DFT results

Crystal, System, Functional, Remark, Result
Se1 Zn1, "Ge_Zn defect, charge +2, atom: Se with 1 Ge at 2.41 Å and 3 Zn at 2.57 Å, 2.4 Å from the defect", HSE06 ΔSCF on r²SCAN geometries, "such values missed their lab check, which had only other elements", Se 3d core-level binding energy shift from the defect-free crystal 1.40 eV
non-crystalline HfO2 on top of a single WSe2 monolayer, Se atom (bonded to 3 W at 2.49 to 2.50 Å; 3.5 Å from the defect's centre; 1.4 Å into the monolayer WSe2 from the other interface) at a Se vacancy (charge 0; 1.6 Å into the monolayer WSe2 from the interface) in a stack, PBEsol ΔSCF on HSE06+D3(BJ) geometries, atoms' shifts narrowly missed their lab check; one small model of the interface, chemical shift of the Se 3d line relative to its mean in defect-free monolayer WSe2 -0.13 eV; initial-state part of the Se 3d shift (relative to the mean line inside the monolayer WSe2 without the defect) -0.13 eV; final-state (screening) part of the Se 3d shift (relative to the mean line inside the monolayer WSe2 without the defect) 0.00 eV